Compound & Symmetry & System & Theory & Remark & Result \\
\hline
PtAl2 & Fm-3m & S trapped at a vacancy of Pt, S next to 8 Al, including the vacancy's formation, S taken from S2 gas, removed Pt referred to the pure element & PBEsol on rescaled r²SCAN geometries & not checked against measurements & solution energy (without zero-point energy) 0.25 eV; solution energy (with zero-point energy from r2SCAN) 0.26 eV \\
TiSi2 & Cmcm & interstitial Ni & PBEsol on r²SCAN geometries & not checked against measurements & solution energy (against bulk Ni) 0.02 eV \\
atomic Co incorporated interstitially in silicon-rich a-SiN:H ([H] = 13 at.%) & - & q = +2 e, Fermi level in mid-gap, arithmetic mean over the global-minimum sites of the cells & PBEsol on r²SCAN geometries & not checked against measurements; the glass is a bond-switching model; charge or spin leaves the guest in some cells; the glass settled further in some cells; this method may prefer other sites & solution energy (against bulk Co) 3.05 eV; solution energy (against a free Co atom) -2.77 eV \\
IrO$_{2}$ & P4$_{2}$/mnm & Pt substitutional on O (PtO) & optB86b-vdW on r²SCAN geometries & not checked against measurements & solution energy (against bulk Pt and O2) 6.74 eV \\
Pd$_{2}$Si & P-62m & Zn interstitial defect (Zn$_{\mathrm{i}}$) & DFT-r2SCAN & not checked against measurements & solution energy (against bulk Zn) -0.10 eV \\
Hf & P6$_{3}$/mmc & F interstitial defect (F$_{\mathrm{i}}$), lowest-energy site, F coordinated by 6 Hf, F from HF with H$_{2}$ released & PBEsol on rescaled r²SCAN geometries & not checked against measurements & solution energy (without zero-point energy) -0.66 eV; solution energy (with zero-point energy from r2SCAN) -0.73 eV \\
RhAl & Pm-3m & Li substitutional on Rh (LiRh), rich limits from the elemental reference phases or the onset of spontaneous vacancy formation, neglecting secondary compound phases & RPBE on r²SCAN geometries & not checked against measurements & solution energy (Rh-rich, Li from bulk Li) 1.37 eV; solution energy (Al-rich, Li from bulk Li) -0.21 eV \\
Pd & Fm-3m & Br bound to a monovacancy, Br coordinated by 12 Pd, vacancy formation energy included, Br from HBr releasing H$_{2}$ & DFT-r2SCAN & not checked against measurements; run without spin, though r2SCAN would give the crystal moments & solution energy (without zero-point energy) 1.71 eV; solution energy (with zero-point energy) 1.69 eV \\
interstitial Cs in amorphous Si$_{2}$N$_{2}$O & - & q = +1 e, Fermi level in mid-gap, arithmetic mean over the global-minimum sites of the cells & r²SCAN+rVV10 on r²SCAN geometries & not checked against measurements; a learned potential made the glass; the guest binds to a flaw of the glass in some cells; the glass settled further in some cells & solution energy (against bulk Cs) -1.30 eV; solution energy (against a free Cs atom) -2.07 eV \\
RuSi & Pm-3m & Sn substitutional on Si (SnSi) & PBEsol on r²SCAN geometries & not checked against measurements & solution energy (against bulk Sn and bulk Si) 2.37 eV \\
Ta$_{2}$C & P-3m1 & Pd substitutional on Ta (PdTa), rich limits from the elemental reference phases or the onset of spontaneous vacancy formation, neglecting secondary compound phases & RPBE on r²SCAN geometries & not checked against measurements & solution energy (Ta-rich, Pd from bulk Pd) 2.53 eV; solution energy (C-rich, Pd from bulk Pd) 1.54 eV \\
interstitial Co in amorphous SnO$_{2}$ & - & q = +2 e, Fermi level in mid-gap, arithmetic mean over the global-minimum sites of the cells & HSE06 on r²SCAN geometries & not checked against measurements; a learned potential made the glass & solution energy (against a free Co atom) -7.66 eV \\
HfB$_{2}$ & P6/mmm & Zn interstitial defect (Zn$_{\mathrm{i}}$) & RPBE on r²SCAN geometries & not checked against measurements; may not be converged with the cell's size; it pushes an atom of B off its site & solution energy (against bulk Zn) 8.27 eV \\
NiSi2 & Fm-3m & N trapped at a vacancy of Si, N next to 3 Si and 1 Ni, including the vacancy's formation, N taken from N2 gas, removed Si referred to the pure element & DFT-r2SCAN & not checked against measurements & solution energy (without zero-point energy) 1.57 eV; solution energy (with zero-point energy) 1.61 eV \\
TaB$_{2}$ & P6/mmm & O bound to the B vacancy, O neighboring 1 B, incl. B vacancy formation, μ_O from O$_{2}$(g), μ_B from pure B & RPBE on rescaled r²SCAN geometries & not checked against measurements; the real crystal is probably full of vacancies, unlike this ideal one & solution energy (without zero-point energy) 0.79 eV; solution energy (with zero-point energy from r2SCAN) 0.84 eV \\
RuAl & Pm-3m & Sb substitutional on Ru (SbRu) & RPBE on r²SCAN geometries & not checked against measurements; may not be converged with the cell's size & solution energy (against bulk Sb and bulk Ru) 1.62 eV \\
WN & Pm-3m & interstitial V & PBEsol on r²SCAN geometries & not checked against measurements & solution energy (against bulk V) -1.75 eV \\
Ti2AlC & P63/mmc & Cr on Al's site & PBEsol on r²SCAN geometries & not checked against measurements & solution energy (against bulk Cr and bulk Al) 2.47 eV \\
Ni$_{3}$Si & Pm-3m & Y substitutional on Ni (YNi), rich limits from the elemental reference phases or the onset of spontaneous vacancy formation, neglecting secondary compound phases & optB86b-vdW on r²SCAN geometries & not checked against measurements & solution energy (Ni-rich, Y from bulk Y) 1.94 eV; solution energy (Si-rich, Y from bulk Y) 1.34 eV \\
amorphous As$_{2}$Se$_{3}$ network & - & one H2 molecule, at the minimum-energy site of one simulation cell, centre 3.09 Å from the closest atom of the guest-free glass, closest contact H···Se = 2.98 Å & PBE0-D3(BJ) on r²SCAN+rVV10 geometries & not checked against measurements; a learned potential made the glass & solution energy (from the free gas, negative if bound) -0.14 eV \\
MoN & Pnma & In substitutional on Mo (InMo) & PBEsol on r²SCAN geometries & not checked against measurements; the perfect host can distort, which makes this less sure & solution energy (against bulk In and bulk Mo) 3.44 eV \\
Ta & Im-3m & N trapped at a vacancy, N next to 6 Ta, including the vacancy's formation, N taken from N2 gas & r²SCAN+rVV10 on rescaled r²SCAN geometries & not checked against measurements & solution energy (without zero-point energy) -0.22 eV; solution energy (with zero-point energy from r2SCAN) -0.20 eV \\
interstitial Mo in amorphous Hf$_{2}$Si$_{2}$O$_{5}$N$_{2}$ & - & q = +2 e, Fermi level in mid-gap, arithmetic mean over the global-minimum sites of the cells & r²SCAN+rVV10 on r²SCAN geometries & not checked against measurements; a learned potential made the glass & solution energy (against bulk Mo) 1.91 eV; solution energy (against a free Mo atom) -4.08 eV \\
TiC & Fm-3m & Cl trapped at a vacancy of Ti, Cl next to 5 Ti and 6 C, host C displaced off the lattice sites, including the vacancy's formation, Cl taken from Cl2 gas, removed Ti referred to the pure element & RPBE on rescaled r²SCAN geometries & not checked against measurements & solution energy (without zero-point energy) 5.58 eV; solution energy (with zero-point energy from r2SCAN) 5.63 eV \\